Computed values

According to DFT-LDA, SnGeS2 (space group Pmn21) (remark: without LO-TO splitting) has a highest zone-center phonon frequency of 297 cm⁻¹.